formula, space group, method, remark, result
Sn(PO4)Cl, C2/c, r²SCAN, the crystal is unstable, energy cost of O2 loss 3.13 eV per molecule
Ba4Bi2O9, P21/c, r²SCAN, the crystal is unstable, energy cost of O2 loss 1.62 eV per molecule
Ba2CaIrO6, Fm-3m, r²SCAN, -, energy cost of O2 loss 4.06 eV per molecule; first-stage gravimetric O2 release capacity 4.4 %
monoclinic potassium bismuth oxide K3BiO4, #13, r²SCAN, -, energy cost of O2 loss 1.65 eV per molecule; first-stage gravimetric O2 release capacity 4.1 %